Computed values

Formula & Case & Theory & Remark & Result \\
\hline
bare CoSi2(111), ending in a Si-Co-Si trilayer & surface Co atom (bonded to 7 Si, and to Al of the adsorbate; 0.6 Å below the adsorbate-free surface's top heavy atom) beside intact adsorbed AlMe2Cl, coverage 0.91 per nm² & PBEsol ΔSCF on r²SCAN+rVV10 geometries & its lab check passed, but had no case like this; its calibration, in a metal, may not carry over; at best metastable, as a reacted form is lower & Co 2p3/2 core-electron binding energy (CEBE) from E$_{F}$ on a scale anchored to one measured line 778.58 eV \\
uncovered (0001) face of cobalt & surface Co atom (bonded to 9 Co, and to C of the adsorbate; 0.1 Å above the adsorbate-free surface's top heavy atom) beside reacted MgCp2 (split into C5H5Mg (on Co) and C5H5 (on Co)), coverage 1.19 × 10¹⁴ cm⁻² & RPBE ΔSCF on r²SCAN+rVV10 geometries & its lab check passed, but had no case like this; its calibration, in a metal, may not carry over; other products may be lower; about the mean of a spin-split line & Co 2p3/2 core-electron binding energy (CEBE) from E$_{F}$ on a scale anchored to one measured line 778.18 eV \\
clean amorphous InGaZnO$_{4}$ & Co atom (bonded to 5 C and Co; one of 2 alike) of intact adsorbed dicobalt hexacarbonyl tert-butylacetylene, coverage 0.86 × 10¹⁴ cm⁻² & r²SCAN ΔSCF on r²SCAN+rVV10 geometries & its lab check passed, but had no case like this; one small patch, and a learned potential made the glass; its calibration, in a metal, may not carry over; less sure for a transition metal in a compound & Co 2p3/2 XPS binding energy referred to the vacuum level of the surface before adsorption and calibrated to a single measured peak 786.77 eV \\